Computed values

rVV10 gives BaOCl (#12) (remark: doubtful) an effective mass of electrons of 1.33 mₑ.
PBEsol+D3(BJ) predicts that RbBrF2 (#166) has an effective mass of electrons of 1.05 mₑ.
r2SCAN+D3(BJ)-ATM gives Cs2Na3LiF6 (#5) an effective mass of electrons of 0.53 mₑ.
r²SCAN predicts that NaSrGaF6 (#149) has an effective mass of electrons of 0.56 mₑ.
HSE06 predicts that Ta3Mn3Ir3Al2Tl (#44) (remark: doubtful) has an effective mass of electrons of 0.32 mₑ.
PBEsol gives Zn2CdAl2Se6 (#1) an effective mass of electrons of 0.14 mₑ.
LDA predicts that In6P5As (#25) has an effective mass of electrons of 0.03 mₑ.
MGGAC predicts that ScSbS2 (#1) has an effective mass of electrons of 0.59 mₑ.
r²SCAN gives Ag2ZnGeTe4 (I-4) an effective mass of electrons of 0.06 mₑ.
HSE03 predicts that RbCuS (#194) has an effective mass of electrons of 0.23 mₑ.
r²SCAN predicts that LiCNS (#160) has an effective mass of electrons of 1.23 mₑ.
HSE06 gives Ca2AlNbO6 (#87) an effective mass of electrons of 1.22 mₑ.